Calculated properties

a shorted capacitor of tetragonal (P4mm) PbZr0.5Ti0.5O3 (001) between TiN(001) electrodes, 17 cation planes thick, ending in PbO, ordered alloy, rock-salt TiN strained to fit the film, abrupt single-domain model by r2SCAN+rVV10 (remark: not checked against measurements) -> bulk-averaged out-of-plane polar cation–anion offset Δz_bulk 0.42 Å